Computed values

PBE predicts that ZrPd4AuZn2 (space group R-3m) (at 10 GPa) has a (V − V_0)/V_0 of -5.983 %. PBE+D3(BJ) gives Cu3Zn3OS5 (space group P3m1) (at 3 GPa) a (V − V_0)/V_0 of -5.757 %. PBEsol gives Ba2ZrTiSe6 (space group P-3m1) (at 1.5 GPa) a (V − V_0)/V_0 of -3.106 %. r2SCAN predicts that Ba2CuTeSe6 (space group I4/m) (at 1 GPa) has a (V − V_0)/V_0 of -2.279 %. PBEsol gives Cu2CdSnO4 (space group P-3m1) (at 5 GPa) a (V − V_0)/V_0 of -4.602 %. PBEsol predicts that NdZn2Si2 (space group I4/mmm) (at 4 GPa) has a (V − V_0)/V_0 of -4.040 %. PBEsol gives FePt3 (space group P4/mmm) (at 1.5 GPa) a (V − V_0)/V_0 of -0.557 %. PBE predicts that D022 niobium trialuminide (space group I4/mmm) (at 1.5 GPa) has a (V − V_0)/V_0 of -1.146 %. PBEsol predicts that Hf2SnO6 (space group P-3m1) (at 10 GPa) has a (V − V_0)/V_0 of -3.672 %. PBEsol gives CdZnAsCl (space group R3m) (at 1.5 GPa) a (V − V_0)/V_0 of -4.189 %. PBEsol gives TiCoCu2 (space group P4mm) (at 6 GPa) a (V − V_0)/V_0 of -3.145 %. PBE gives Mn3Co3AsSbP (space group P-6) (at 7.5 GPa) a (V − V_0)/V_0 of -4.339 %. PBEsol gives MnVAsSb (space group P3m1) (at 2 GPa) a (V − V_0)/V_0 of -1.929 %. PBE gives Sr2HfTiO6 (space group P4/mmm) (at 15 GPa) a (V − V_0)/V_0 of -7.433 %. rev-vdW-DF2 gives WMoP2Br2 (space group P-6m2) (at 1 GPa) a (V − V_0)/V_0 of -1.506 %. PBEsol gives TiTa (space group P3m1) (at 1.5 GPa) a (V − V_0)/V_0 of -0.926 %. PBEsol gives LaYAl2O6 (space group I-42m) (at 1.5 GPa) a (V − V_0)/V_0 of -0.716 %. PBE gives Na2Bi2SO3 (space group Imm2) (at 2 GPa) a (V − V_0)/V_0 of -4.898 %. rev-vdW-DF2 predicts that WAsBr (space group P-6m2) (at 1 GPa) has a (V − V_0)/V_0 of -1.796 %. PBEsol gives Li2BiNbSe6 (space group P4/m) (at 0.5 GPa) a (V − V_0)/V_0 of -0.871 %. PBE predicts that GaAlP2 (space group P3m1) (at 1.5 GPa) has a (V − V_0)/V_0 of -1.794 %. PBEsol gives CsKGe2Cl6 (space group P4/mmm) (at 1.5 GPa) a (V − V_0)/V_0 of -4.279 %. r2SCAN gives Li6CSe (space group P-6m2) (at 3 GPa) a (V − V_0)/V_0 of -6.625 %. rev-vdW-DF2 predicts that Mn2PBr (space group R3m) (at 1.5 GPa) has a (V − V_0)/V_0 of -4.368 %. PBEsol predicts that PdCoNi6 (space group R-3m) (at 5 GPa) has a (V − V_0)/V_0 of -2.173 %. PBEsol predicts that ScAlO3 (space group R-3c) (at 5 GPa) has a (V − V_0)/V_0 of -2.347 %. LDA predicts that Pb5Ge2Si5 (space group P3m1) (at 4 GPa) has a (V − V_0)/V_0 of -6.453 %. PBEsol gives BaSrO2 (space group P4/mmm) (at 6 GPa) a (V − V_0)/V_0 of -6.014 %. PBE gives HgZnSe2 (space group P3m1) (at 0.5 GPa) a (V − V_0)/V_0 of -1.009 %. PBE predicts that Li2TaPO6 (space group P4/m) (at 2 GPa) has a (V − V_0)/V_0 of -1.070 %. PBE+D3(BJ) predicts that In3GaTeSe3 (space group P3m1) (at 1 GPa) has a (V − V_0)/V_0 of -3.391 %. PBEsol gives Ni4MgGe (space group P-6m2) (at 5 GPa) a (V − V_0)/V_0 of -2.789 %.